Crystal	Symmetry	System	Functional	Remark	Result	expt.
CrIr₃	#221	-	DFT (LDA)	-	D(E) averaged from about 0.4 eV below to about 0.4 eV above E_F 0.826 states/eV per atom; spin polarisation near the Fermi level 32.79 %; maximum local spin moment 1.465 μ_B	-
Mn₆Co₅Ni	#71	(001) face, 6.0 Å slab	DFT-r2SCAN	doubtful	spin polarisation near the Fermi level -21.40 %	-
Ba₂PtPdGa₆	#166	-	DFT-r2SCAN	-	a-axis length 6.584 angstrom; c-axis length 17.91 angstrom	-
Ni₆AlTe₂	#8	neutral Te vacancy (8-fold site), supercell of 36 atoms	r²SCAN+rVV10	-	D(E) averaged from about 0.4 eV below to about 0.4 eV above E_F 0.861 states/eV per atom	-
Cu₄Zn₄Al	#139	-	SCAN+rVV10	-	D(E) averaged from about 0.4 eV below to about 0.4 eV above E_F 0.233 states/eV per atom	-
Al	#166	(101̄0) face, 10.7 Å slab	DFT-PBEsol	-	D(E) averaged from about 0.2 eV below to about 0.2 eV above E_F 0.448 states/eV per atom	-
beta-SiC	-	vanadium on the Si site, V doping level: 6.25%	TPSSh	-	calculated largest energy gap near the Fermi level 1.598 eV; calculated occupied-unoccupied gap 0.000 eV; M_tot per cell 1 μ_B; maximum local spin moment 0.953 μ_B	undoped SiC (3C, F-43m): band gap 2.2 eV (298 K)
TiCoGe	P63mc	-	PET-OMat-S (machine-learned potential)	-	mean atomic volume 14.1 Å³/atom	-
V2Au3	P4/nmm	-	DFT-HSE06	doubtful: it includes the strain energy of another functional's geometry	enthalpy of formation -0.13 eV/atom	-
CsInBr₃	#148	-	GAM	-	reciprocal of the direction-averaged inverse hole effective mass 0.567 m₀	-
FeIr₃	#221	In on the Ir site, 1 in every 24 substituted	DFT-r2SCAN	-	D(E) averaged from about 0.4 eV below to about 0.4 eV above E_F 0.844 states/eV per atom; spin polarisation near the Fermi level 19.96 %; maximum local spin moment 3.299 μ_B	-
Ta3Zn2N	P4132	-	GAM	doubtful: it includes the strain energy of another functional's geometry	enthalpy of formation -0.27 eV/atom	-
Ca₆GaAu₇	#146	two solute atoms near each other	MACE-MPA-0 (machine-learned potential)	doubtful: the cells may differ in a second way, such as a distortion that only some of them made, so their differences needn't come from the stated change	E_int of the pair (< 0 for attraction) -0.255 eV	-
Sr₂NiH₅	#107	(100) face, 10.3 Å slab	r²SCAN+rVV10	-	D(E) averaged from about 0.2 eV below to about 0.2 eV above E_F 0.371 states/eV per atom	-
ordered HfTaTe₁.₅S₀.₅Se₂	#8	-	rev-vdW-DF2	-	mean atomic volume 24.9 Å³/atom	-
ordered In₀.₅Al₀.₅Se	#160	(112̄0) face, 7.4 Å slab	HISS	-	calculated E_g^dir 1.455 eV	-
stannite Cu₂HgSnS₄	-	Ge on the Sn site, 1 in every 4 substituted	DFT-HSE06	doubtful: it includes the strain energy of another functional's geometry	substitution energy E_sub 0.06 eV	-
SrMg2F6	P-31m	(11-20) surface, 5.2 Å film	DFT-HSE06	-	calculated E_g 8.32 eV	-
Sc₂Mn₂Ga₂C	#12	(010) face, 4.9 Å slab	DFT-r2SCAN	-	calculated E_g 0.00 eV	-
CaPdO₃	#182	-	DFT-r2SCAN	doubtful	reciprocal of the direction-averaged inverse hole effective mass 3.056 m₀	-
BiAs₅Sb₂Se₄Te₈	#6	-	MGGAC	-	calculated E_g 0.45 eV	-
TiNb7	I4/mmm	(100) surface, 6.9 Å film	HSEsol	-	calculated E_g 0.00 eV	bulk Nb0.875Ti0.125 (alloy, Im-3m): band gap 0 eV (a metal, no gap)
ordered Ge₀.₈₁₂₅Si₀.₁₈₇₅	#8	P on the Si site (site 2 of 3), 1 in every 12 substituted	PET-OMat-S (machine-learned potential)	-	substitution energy E_sub 0.19 eV	-
MoPt3Ni3	P63/m	(0001) surface, 8.6 Å film	DFT-r2SCAN	-	E_surf 1.94 J/m2	-
MgSc₄Ag	#123	-	PET-OMat-S (machine-learned potential)	-	enthalpy of formation -0.08 eV/atom	-
NiAgCu₃	#160	(112̄0) face, 6.5 Å slab	DFT-r2SCAN	-	average nearest-neighbor distance 2.448 angstrom; film thickness measured between the outermost atomic centers 5.847 angstrom; closest atom–atom distance 2.319 angstrom	-
WRu₂Si	#123	(110) face, 6.0 Å slab	DFT-HSE06	doubtful: it includes the strain energy of another functional's geometry	E_surf 2.87 J/m2	-
tetragonal Ag₂HgI₄	-	neutral Ag vacancy (site 2 of 2), 35-atom cell, μ_i = μ_i(pure element)	DFT-HSE06	doubtful: it includes the strain energy of another functional's geometry	defect formation enthalpy ΔH_f 1.67 eV	-
HfZr₂NbN₄	#123	Ti on the Zr site, 1 in every 8 substituted	DFT-HSE06	-	D(E) averaged from about 0.4 eV below to about 0.4 eV above E_F 0.267 states/eV per atom	-
LaIrSiN	#129	Pb on the Ir site, 1 in every 8 substituted	r²SCAN+rVV10	-	substitution energy E_sub 4.97 eV	-
ordered W₀.₅Mo₀.₅AsBr	#156	-	PBEsol+DMFT	-	largest screened d-shell local moment in the paramagnetic phase 0.017 μ_B; highest instantaneous on-site magnetic moment of the d electrons 1.716 μ_B	-
CdGeTeO₆	#149	-	DFT-PBEsol	-	m_e* 0.25 m₀	-